DFT results

According to rev-vdW-DF2, cesium tin selenide (CsSnSe3) (P-1) (remark: doubtful: it includes the strain energy of another functional's geometry) has an E_f of -0.68 eV/atom.

According to r2SCAN+SOC, zirconium nitride (Zr3N2) (R-3m) (external pressure of 1.5 GPa) (remark: doubtful: the average over energy may be far from the value at the Fermi level itself, and can even change the other way) has an electronic DOS in a window of about ±0.2 eV centered on the Fermi energy of 0.425 states/eV per atom.

At the PBEsol level, iron gallium selenide (FeGa2Se4) (P-42m) (remark: not the ground state; without LO-TO splitting) shows a maximum zone-center phonon frequency (no LO-TO splitting) of 261 cm^-1.

According to SOGGA, GaMoO4F (P4/nmm) has an electron band mass of 1.38 m₀.